Computed values

According to ωB97M-V/C-PCM//B3LYP-D4, the aqueous cleavage of the Si-N bond of Si(NHSiH3)2(NH2)-NHSiH3 (a cluster model of silicon nitride) by water (helped by NH3) (3 further explicit waters, etchant at 1 mol/L, associative path) (remark: this method missed its lab check) has a Gibbs energy of the third intermediate relative to the separated reactants (adduct, 25 °C) of 68.7 kJ/mol, a Gibbs energy of the fourth intermediate relative to the separated reactants (adduct, 25 °C) of 59.4 kJ/mol, a Gibbs energy of the fifth transition state relative to the separated reactants (Si-N breaks, 25 °C) of 60.3 kJ/mol and a Gibbs energy of the product complex relative to the separated reactants (25 °C) of -9.4 kJ/mol.
According to r2SCAN+rVV10, the reaction O-Zr(NEtMe)3* + H2S → O-Zr(NEtMe)2(SH)* + HNEtMe (co-reactant's ligand exchange; following O-H* + Zr(NEtMe)4 → O-Zr(NEtMe)3* + HNEtMe; the grafted Zr is bonded to one O and one OH of the surface) on α-cristobalite SiO2(101) at a hydroxyl coverage of 4.9 nm⁻² (one OH per silanol Si) (periodic cell with a 1.63 nm² cross section) has a zero-point correction to the activation barrier (from an intermediate) of -0.03 eV, a zero-point correction to the transition-state energy (relative to the separated reactants) of -0.03 eV, a zero-point correction to the adsorption energy before reaction of 0.07 eV and a zero-point correction to the reaction energy (from the separated reactants to the separated products) of 0.16 eV.
At the DD-RSH-CAM level, F_i in GaAlSb2 (P-4m2, no. 115) (alloy with an ordered atomic arrangement) shows a distance from the F atom to its nearest neighbour, Al (charge +1) of 1.73 Å and a distance from the F atom to its nearest neighbour, Al (charge -1) of 1.93 Å.
At the rev-vdW-DF2 level, the reaction Al(C2H5)3* → Al(C2H5)2* + C2H5* on Al-terminated γ-TiAl(110) precovered with 3.7 N(CH3)2 per nm² (simulation cell of 1.37 nm² in the surface plane) (remark: this method missed its lab check on clean surfaces' barriers; it may split as it lands; the barrier may be far too high, as the path may not begin at the reactant's lowest pose; the layer rearranges into a higher form than its reference, and a lower one may exist; getting through the layer probably has a higher barrier) shows an activation barrier from the adsorbed reactant of 0.78 eV.
According to optB88-vdW on rev-vdW-DF2 geometries, an ordered monolayer of the carboxylic acid C5H10O2 (R-COOH → RCOO* + H*, R = butyl, H* on a surface anion) on bare rutile GeO2(110) (3.74 molecules per nm², 2 per cell) (remark: this kind of calculation missed its lab check; sensitive to the slab's thickness; such changes were mostly too negative) has a change in work function on coating (the step in the vacuum level, with no band bending) of -2.41 eV.
At the r2SCAN+rVV10 level, the reaction SnH4(g) → SnH3* + H* (dissociative adsorption) at the two atoms of the upper terrace's last dimer (bare Si and bare Si) on otherwise H-passivated Si(001)-2×1 surface with rebonded SB steps (4.73 nm² slab cell) (remark: not checked against measurements) shows an adsorption energy before reaction (negative if bound) of -0.38 eV and a reaction energy (from the separated reactants to the product) of -2.56 eV.
According to rev-vdW-DF2, an ordered monolayer of the sulfonic acid C6H6O3S (R-SO3H → RSO3* + H*, R = phenyl, H* on a surface anion) on bare m-ZrO2(-111) surface (Γ = 2.25 molecules nm⁻², 1/cell) (remark: not checked against measurements) has a reaction energy per molecule (from the uncoated surface and the gas, negative if favourable) of -3.30 eV and a reaction energy per area (from the uncoated surface and the gas, negative if favourable) of -7.4 eV/nm².
At the DD-PBE0 level, a substitutional chlorine impurity (Cl_O) in amorphous InGaZnO4 prepared by melt quenching at 270 K/ps (at an O site with original Zn–O bonds of 1.87 and 1.98 Å and In–O bonds of 2.08 and 2.22 Å) (remark: a learned potential made the glass; not checked against measurements; one site in one model; includes a lasting rearrangement of the glass) shows a Fermi level, counted upwards from the conduction band minimum, at which the ion takes two electrons and parts into a neutral O vacancy and a distant ion (charge +1) of 0.11 eV.
At the r2SCAN ΔSCF on r2SCAN+rVV10 geometries level, a C atom (bonded to H and 2 C, and to Ga of the surface) of intact adsorbed acetylacetone (enol) on bare GaN (10-10) substrate (adsorbed at a surface density of 1.01 × 10¹⁴ per cm²) (remark: its lab check passed, but had no case like this; at best metastable, as a reacted form is lower) shows a core-level C 1s binding energy (from the vacuum level of the adsorbate-free surface, calibrated to one measured line) of 289.23 eV.
According to r2SCAN+rVV10, an O atom (bonded to C, and to Al of the surface; one of 2 alike) of intact adsorbed CO2 on bare Al(111) surface (adsorbed at a surface density of 0.91 × 10¹⁴ per cm²) (remark: at best metastable, as a reacted form is lower) has a bond length O-C of 1.30 Å, a bond length O-Al (to the surface) of 1.85 Å and a height above the adsorbate-free surface's top heavy atom of 1.9 Å.
According to r2SCAN on r2SCAN+rVV10 geometries, a surface N atom (bonded to 3 Al, and to Ta of the adsorbate; 0.2 Å above the adsorbate-free surface's top heavy atom) beside reacted Ta(NMe2)5 (split into C8H24N4Ta (on Al and N) and C2H6N (on Al)) on bare AlN(10-10) (coverage 0.59 per nm²) (remark: other products may be lower) has a Bader charge of N (ground state) of -2.06 e and a Bader charge of N (with the core hole, counting its charge) of -1.61 e.
According to r2SCAN, Be on B's site next to interstitial H in BN (F-43m) (charge 0, Cs symmetry, atom: the defect's H, with 1 N and 1 Be as neighbours) has a bond angle N-H-Be of 121 degrees, a distance H···N (to the nearest acceptor that the N-H faces) of 1.71 Å, a distance N···N (to the nearest acceptor that the N-H faces) of 2.73 Å and an angle N-H···N (to the nearest acceptor that the N-H faces) of 177 degrees.
According to r2SCAN ΔSCF on r2SCAN+rVV10 geometries, a C atom (in C2H6In; bonded to 3 H and In; one of 2 alike) of the adsorbed product of the step O-H* + InMe3 → O-InMe2* + CH4 on (111) face of TiN with a full O adlayer, one-third H-capped, occupying the positions of the missing next N layer (adsorbed at a surface density of 1.08 × 10¹⁴ per cm²) (remark: its lab check passed, but had no case like this; an idealized termination; the product may have lower forms; the hole is probably overscreened in this small cell) has a core-level C 1s binding energy (from the Fermi level, calibrated to one measured line) of 284.44 eV.
According to r2SCAN on HSE06 geometries, N_O-Al_La in A-lanthana (charge 0, spin 1/2, on the O site with 6 La at a mean 2.73 Å, about Cs symmetry, nucleus: O with 1 Al at 1.80 Å and 3 La at 2.55 to 2.66 Å, 3.2 Å from the atom with the most spin, mean of 2 alike) (remark: this charge is never the stable one) has a quadrupole coupling eQVzz/h of ¹⁷O of -1.41 MHz and a net spin on the atom (in its Voronoi cell) of 0.021 electrons.
At the r2SCAN on HSE06 geometries level, Li_i-Zn_Ga in monoclinic gallium(III) oxide (charge +1, spin 1/2, on the Ga site with 4 O at a mean 1.84 Å, about C1 symmetry, nucleus: Ga with 4 O at 1.81 to 1.90 Å, 1.9 Å from the atom with the most spin) (remark: the isotropic part lacks core polarization; in a test radical the isotropic part was over 25% off the all-electron value) shows an isotropic ⁶⁹Ga hyperfine coupling a of -60.1 MHz and an axial ⁶⁹Ga hyperfine coupling b (A∥ = a + 2b) of -1.07 MHz.
According to r2SCAN+rVV10, an O dangling bond (one Si back-bond) near the a-SiO2/1L-MoS2 interface (within non-crystalline SiO2, 3.4 Å from interface no. 2) (remark: one site in one model; shallow levels aren't counted) has a stable charge with the Fermi level at the VBM of monolayer MoS2 of 0.00 e and a stable charge with the Fermi level at the CBM of monolayer MoS2 of -1 e.